DFT results

(100)-oriented SrNb₂Se₄ surface (P2₁/m) by r2SCAN+rVV10 -> E_surf 0.72 J m-2
ScRu2Ga (P4/mmm), (112) surface by r²SCAN -> E_surf 2.03 J m-2
Cu11Sb3 (Amm2), (011) surface by r²SCAN -> E_surf 0.73 J m-2
(20-1)-oriented KIn₃Cr₂V₂Cl₁₂ surface (C2) by r²SCAN -> E_surf 0.28 J m-2